Calculations on the isolated neutral K–Lu diatomic system (lowest electronic state found, relative to the separate atoms) with scalar-relativistic PBE0 (remark: not checked against measurements) yield an interaction energy (2.2 Å apart) of 2.501 eV, an interaction energy (2.4 Å apart) of 1.387 eV, an interaction energy (2.6 Å apart) of 0.732 eV, an interaction energy (2.8 Å apart) of 0.345 eV, an interaction energy (3 Å apart) of 0.139 eV and an interaction energy (3.25 Å apart) of -0.061 eV.
Calculations on the cleavage of the Si–O bond by H<sub>3</sub>PO<sub>4</sub> in water for the SiF<sub>3</sub>-OSi(OH)<sub>2</sub>F cluster model of SiO<sub>2</sub> (3 further explicit waters, etchant at 1 mol/L, associative path) with r2SCAN-D4/SMD//B3LYP-D4 (remark: this method missed its lab check; the change with temperature is unreliable) yield a log10 of the Eyring rate per bond in s⁻¹ (80 °C, 1 mol/L of etchant) of 6.7 and a log10 of the Eyring rate per bond in s⁻¹ (160 °C, 1 mol/L of etchant) of 5.6.
With ωB97X-D3(BJ), we obtain for gaseous GeCl3(OMe)⁺ (doublet, cation of: trichloro(methoxy)germane) a zero-point energy of 1.186 eV.
Calculations on wurtzite AlN with 4.17% of the anions replaced by P (stress-free, Al48P2N46 cell) with DFT-LDA (remark: the same calculation in r2SCAN+rVV10 missed its lab check) yield an optical permittivity perpendicular to c of 4.69 and an optical permittivity along c of 4.99.
With r2SCAN+rVV10, we obtain for a polar Pca2_1 ZrO<sub>2</sub>(001) slab between the Mo faces of two MoN(0001) electrodes shorted together (8 cation planes thick, NiAs-type MoN strained to fit the film, abrupt single-domain model, polarization counted from cubic fluorite, at the interface that the polarization points toward) (remark: not checked against measurements; the electrode is strained by up to 7.6%) a distance from the film's outermost cations to the electrode's first plane of 2.61 Å, a buckling of the electrode's first plane of 0.12 Å, a Bader charge of the nearer half of the electrode of -0.38 e/nm², a mean Bader charge of the film's outermost O of -1.24 e and a greatest height of the film's O beyond its outermost cations of 0.49 Å.
Calculations on the reaction 13/3 Al(CH3)3(g) + TiF4(g) → Al3Ti(s) + 4/3 AlF3(g) + 13/2 C2H6(g) with rev-vdW-DF2 (remark: this method missed its lab check, putting depositions too far uphill) yield an electronic reaction energy of -4.94 eV, a reaction free energy with each gas at 1 bar (200 °C) of -4.42 eV, a reaction free energy with each gas at 1 bar (300 °C) of -4.41 eV and a reaction free energy with each gas at 1 bar (400 °C) of -4.38 eV.
Calculations on the reaction Ru(C6H6)(chd·H)* + H2 → RuH(C6H6)(chd·H)* + H* (with that H on an atom that held the fragment, and then RuC12H16 leaves to the gas) on amorphous SiO2 with 4.1 OH per nm², carrying the product of O-H* + Ru(C6H6)(chd) → O-Ru(C6H6)(chd·H)* (1.45 nm² cell, gas at 10 Pa) with transition-state theory on rev-vdW-DF2//r2SCAN+rVV10 (remark: not checked against measurements; a lower path may exist; an upper limit; one patch of a glass that a learned potential made; the precursor's own reaction is doubtful; the reference surface relaxed to a lower form; the slab has a lower form; with estimated vibrations) yield a log10 of the net rate per site in s⁻¹, ignoring competing reactions (150 °C) of -5.5, a log10 of the net rate per site in s⁻¹, ignoring competing reactions (250 °C) of -3.7, a log10 of the net rate per site in s⁻¹, ignoring competing reactions (350 °C) of -2.5 and a log10 of the net rate per site in s⁻¹, ignoring competing reactions (450 °C) of -1.6.
Calculations on the complex formed by two interstitial carbon atoms in ruthenium metal (Ru) in P6<sub>3</sub>/mmc (96-site supercell, 3.51 Å apart, sharing 1 host neighbour, each C beside 6 Ru) with r2SCAN meta-GGA (remark: not checked against measurements; may not be converged with the cell's size) yield a binding energy (positive if they attract) of -0.078 eV.
With PBEsol ΔSCF on r2SCAN geometries, we obtain for Si substituting for Zr complexed with H at an interstitial site in monoclinic zirconium oxide (charge -1, atom: O with 1 Si at 1.63 Å and 2 Zr at 2.12 to 2.22 Å, 1.6 Å from the defect) (remark: such values missed their lab check) a core-level O 1s binding-energy shift (relative to the same site in the perfect crystal) of 0.88 eV and a core-level O 1s binding-energy shift (relative to the mean over O's sites in the perfect crystal) of 0.65 eV.
Calculations on the aqueous equilibrium [Ba(OH)(H2O)7]⁺ ⇌ [Ba(OH)2(H2O)5] + H2O + H⁺ with PBE0-D3(BJ)/SMD//B3LYP-D4 with 12 explicit outer waters (remark: the same calculation in ωB97M-V/SMD missed its lab check; the method's mean absolute error on like measurements is 2.2 log units) yield a pKa at 25 °C of 14.0.
With rev-vdW-DF2, we obtain for HCHO adsorbed on Ir(111) precovered with 1.9 (MeCp) per nm² (1.61 nm² cell) a net Bader charge on the adsorbate of -0.55 e, a work function change on adsorption of 0.03 eV and a highest harmonic wavenumber of the adsorbate of 2883 cm-1.
Calculations on Ge-site Te at the (111) ISF in germanium (Ge) in Fd-3m (charge 0) with r2SCAN (VASP) (remark: the charge may not stay on the guest) yield a Bader charge of Te (on the site nearest the fault plane) of -0.2 e, a shortest Te-Ge distance (on the site nearest the fault plane) of 2.751 Å, a displacement of Te off its site (on the site nearest the fault plane) of 0.02 Å, a Bader charge of Te (far from the fault) of -0.2 e, a shortest Te-Ge distance (far from the fault) of 2.748 Å and a displacement of Te off its site (far from the fault) of 0.01 Å.
With r2SCAN+rVV10//rev-vdW-DF2, we obtain for the surface reaction CH<sub>2</sub>CHCH<sub>2</sub>* → CH<sub>2</sub>CHCH* + H* on the Si-terminated IrSi(011) surface (axes b < a < c) (remark: not checked against measurements) a reaction energy (each species adsorbed separately) of 0.05 eV.
Calculations on gaseous RuOBr (name: bromooxoruthenium) with ωB97M-V//ωB97X-D3(BJ) (remark: a ground state's spin is unsure) yield an electronic energy of the doublet relative to the quartet of -0.02 eV.
Calculations on O on C's site in 3C-SiC in F-43m with DD-RSH-CAM (remark: this charge state isn't settled) yield a distance from the O atom to its nearest neighbour, Si (charge +2) of 1.97 Å, a displacement of the O atom from the lattice site (charge +2) of 0.02 Å, a distance from the O atom to its nearest neighbour, Si (charge +1) of 1.98 Å, a displacement of the O atom from the lattice site (charge +1) of 0.01 Å, a distance from the O atom to its nearest neighbour, Si (charge 0) of 1.97 Å and a displacement of the O atom from the lattice site (charge 0) of 0.04 Å.
Calculations on Sn segregated at the Σ7 (321)[-111] symmetric tilt grain boundary in fcc Au (substituting for Au 1.4 Å from the boundary plane, one solute atom per 0.95 nm²) with r2SCAN meta-GGA (remark: this method missed its lab check) yield a segregation energy from a substitutional site in bulk Au (negative if bound) of -0.40 eV.